Calculated properties

LDA on r2SCAN+rVV10 geometries run on wurtzite Al₀.₆₇Sc₀.₃₃N(0001) film sandwiched between two Mo(110) electrodes under short-circuit boundary conditions, 8 cation planes thick, ordered alloy with zigzag chains of the rarer cation, bcc Mo strained to fit the film, single domain, with Y in place of all the outermost cations at its top interface, at the top electrode (remark: the same calculation in r2SCAN+rVV10 missed its lab check; an interface reacted; carriers spilled into the film in r2SCAN+rVV10, so barriers and fields reflect a pinned band edge, not the interface; includes any change in the interface's bonding) finished: change in the electron barrier on polarization switching (pointing away from the electrode minus toward it) = -1.80 eV
PBEsol on r2SCAN+rVV10 geometries run on shorted metal-ferroelectric-metal structure of Pca2_1 Hf₀.₅Zr₀.₅O₂(001) with W(110) as top and bottom electrodes, 8 cation planes thick, ordered alloy, bcc W strained to fit the film, abrupt single-domain model, polarization counted from cubic fluorite, with Sc in place of all the outermost cations and 1/2 O removed for each outermost cation at its top interface, at the top electrode (remark: the same calculation in r2SCAN+rVV10 missed its lab check; includes any change in the interface's bonding) finished: change in the electron barrier on polarization switching (pointing away from the electrode minus toward it) = 1.47 eV